Calculated properties

Mo3NbTa2 (space group R-3m, rhombohedral), constrained to the Hf2NbMo3 lattice / PBEsol / density of electronic states g(E) within roughly 0.2 eV on either side of the Fermi level: 0.740 states/eV per atom / Hill-averaged shear modulus G_H: 62.40 GPa / Hill Young's modulus E_H: 168.5 GPa / single-crystal elastic constant C11: 279.6 GPa / single-crystal elastic constant C12: 156.3 GPa / single-crystal elastic constant C13: 135.9 GPa
MoSe3Sn2Te3 (space group P3m1, trigonal) / LDA+SOC / computed bandgap energy: 0.0 eV
Na2MgH4 (space group I4/mmm) / PBEsol / E_form: -0.2 eV/atom
Co2GeSiTi2 (space group P21/m, monoclinic), under 8 GPa pressure / HSE06 / computed bandgap energy: 0.0 eV
Co4Pd3Ru (space group Immm, orthorhombic) / r2SCAN (remark: doubtful: the average over energy may be far from the value at the Fermi level itself, and can even change the other way) / density of electronic states g(E) within roughly 0.2 eV on either side of the Fermi level: 0.681 states/eV per atom
AgAs2Na5S8 (space group Pm, monoclinic), +1.5% [010] uniaxial strain / PBEsol / computed bandgap energy: 1.5 eV
KNa2P (space group R3m, rhombohedral) / PBE0 / computed minimum vertical band gap: 1.201 eV
CaO5Pb4 (space group I4/m, tetragonal) / PBEsol / single-crystal elastic constant C13: 45.74 GPa / single-crystal elastic constant C33: 115.5 GPa / single-crystal elastic constant C44: 32.46 GPa / Poisson's ratio (Voigt–Reuss–Hill average): 0.278 / polycrystalline longitudinal sound velocity: 2.936 km/s / transverse elastic wave velocity in the polycrystal: 1.629 km/s